Calculated properties

compound & space group & theory & result \\
\hline
Rh5PdAl4 & P4/mmm & DFT (r2SCAN) & average volume per atom 13.5 Å³/atom \\
La3Ga2Al9 & Immm & DFT (r2SCAN) & ε_2^inter(0.5 eV) 94; ε_2^inter(0.75 eV) 71; ε_2^inter(1 eV) 56; ε_2^inter(1.25 eV) 42; ε_2^inter(1.5 eV) 34; ε_2^inter(2 eV) 29 \\
Ti3ZnCN & P-3m1 & DFT (r2SCAN) & average volume per atom 12.2 Å³/atom \\
Y6Al2N & Fm-3m & DFT (r2SCAN) & B_0 64 GPa \\
BiU3O4 & P4/mmm & r2SCAN+U & Bi magnetic moment -0.17 μB; O magnetic moment -0.04 μB \\
Nb10Ga6C & P-31m & DFT (r2SCAN) & R(450 nm) 51 %; R(550 nm) 55 %; R(633 nm) 58 %; R(650 nm) 58 % \\
DyCuW2O8 & P-1 & DFT (r2SCAN) & hole effective mass at 14° from the b axis 2.4 m_0; hole effective mass at 6° from the normal to the bc plane 3.7 m_0; effective hole mass along a direction tilted 7° from the c axis 9.1 m_0 \\
SnH6C2OSF2 & P-1 & r2SCAN+rVV10 & linear pressure coefficient of E_g -43.2 meV/GPa; theoretical hydrostatic deformation potential of the gap (dE_g/dlnV) 0.55 eV; theoretical volume deformation potential of the minimum direct band gap 1.03 eV; bulk modulus B 12.6 GPa \\
Cs4PoS & P4/mmm & r2SCAN+rVV10 shifted to the HSE06 gap & long-wavelength index of refraction 1.94; electronic part of the relative permittivity (ε_el) 3.77; real refractive index (589 nm) 2.08; zero-frequency electronic birefringence Δn(0) 0.021; Δn at 589 nm 0.029; direct optical absorption onset E_onset at 1 μm⁻¹ 2.90 eV \\
aluminium sulfide & C2/m & DFT (r2SCAN) & mean Bader charge on aluminum atoms 2.37 e; mean Bader charge on sulfur atoms -1.58 e \\
Tm5NiPb3 & P63/mcm & DFT (r2SCAN) & formation energy from the elements -0.64 eV atom⁻¹ \\
Fr2RbPbF6 & Fm-3m & DFT (r2SCAN) & electron density-of-states effective mass 4.6 m_0; conduction band effective density of states N_c at 300 K 2.5e+20 cm^-3; ΔE to next CB (same spin) 4.08 eV; hole effective mass 24 m_0; valence band DOS mass 17 m_0; valence-band effective DOS at 300 K 1.7e+21 cm^-3 \\
BaNiPdSn2 & I-4m2 & DFT (r2SCAN) & Ba 5d PDOS at E_F (states/eV/Ba atom) 0.60; Ni 3d PDOS at E_F (states/eV/Ni atom) 0.84; Pd 4d PDOS at E_F (states/eV/Pd atom) 0.30; Sn 5s PDOS at E_F (states/eV/Sn atom) 0.057; Sn 5p PDOS at E_F (states/eV/Sn atom) 0.63 \\
Rb3VTe3Se & R3m & r2SCAN+rVV10 & distance to the convex hull 70 meV atom⁻¹; E_coh per atom 3.18 eV atom⁻¹; density ρ 4.08 g/cc; heat of formation with spin-orbit effects included -0.967 eV atom⁻¹ \\
Sc4CuC2S & P-6m2 & DFT (r2SCAN) & N(E_F) 0.41 per eV per atom \\
Ca3AgAu6Ge4 & Imm2 & DFT (r2SCAN) & R(450 nm) 52 %; R(550 nm) 52 %; R(633 nm) 55 %; R(650 nm) 56 % \\